Computed values

compound; symmetry; case; method; remark; result
cubic diamond (C); -; magnesium-aluminum pair (Mg_{C}–Al_{C}), charge 0, spin 1/2, about Cs symmetry, nucleus: C with 3 C at 1.50 to 1.53 Å and 1 Al at 1.93 Å, with the most spin, mean of 2 alike; PBEsol on HSE06 geometries; -; "A_iso(¹³C) 45.6 MHz; dipolar ¹³C hyperfine coupling constant T (A∥ = a_iso + 2T) 22.5 MHz; spin density integrated over the atom's Voronoi cell 0.193 electrons"
4H-SiC; P63mc; fluorine-arsenic pair (F_{C}–As_{Si}), 4H polytype, charge +1, spin 1/2, on the hexagonal site of Si and the quasi-cubic site of C, about C1 symmetry, nucleus: C with 4 Si at 1.87 to 1.89 Å, 4.62 Å from the atom with the most spin; DD-PBE0 on HSE06 geometries; -; "A_iso(¹³C) 22.7 MHz; dipolar ¹³C hyperfine coupling constant T (A∥ = a_iso + 2T) 1.04 MHz; spin density integrated over the atom's Voronoi cell 0.013 electrons"
BN; F-43m; vacancy-carbon pair (V_{B}–C_{N}), charge -1, spin 1/2, about Cs symmetry, nucleus: C with 3 B at 1.56 Å, part of the defect, 2.75 Å from the atom with the most spin; r2SCAN on HSE06 geometries; in a test radical the isotropic part was over 25% off the all-electron value; "A_iso(¹³C) 1.86 MHz; dipolar ¹³C hyperfine coupling constant T (A∥ = a_iso + 2T) -5.43 MHz"